According to a mean-field microkinetic model on optB88-vdW//rev-vdW-DF2 (worse than guessing on published processes), thermal atomic layer deposition of RuSi from sequential pulses of RuCl4 and then SiH4 on the Ru/Si-terminated (110) surface of CsCl-type RuSi (doses: 10 Pa for 2 s then 100 Pa for 10 s, with 5 s purges) (remark: this model missed its lab check; growth from the precursor alone may be false; some by-products' volatility is assumed; unlimited, CVD-like growth from an endless supply of gas, off the film's composition; the amount may depend on the film's assumed reach) has a net Ru deposition per ALD cycle at 400 °C of 38 atoms/nm² and a net Si deposition per ALD cycle at 400 °C of 58 atoms/nm².
At the a mean-field microkinetic model on rev-vdW-DF2 (worse than guessing on published processes) level, Ru growth on Ru(0001) by thermal ALD with alternating pulses of (p-cymene)Ru(1,3-CHD) and O2 (doses: 10 Pa for 2 s then 100 Pa for 10 s, with 5 s purges, chd: 1,3-cyclohexadiene, cymene: p-cymene) (remark: this model missed its lab check; the model has no sink for the precursor's carbon, so any that stays limits growth; self-limited growth) shows a net Ru deposition per ALD cycle at 300 °C of 1.9 atoms/nm² and a net Ru deposition per ALD cycle at 400 °C of 1.7 atoms/nm².